DFT results

Q: What does PBE+rVV10L give for a two-dimensional crystal of NbWS$_{4}$ (on the lattice of NbWSe4)?
A: The work function is 5.99 eV.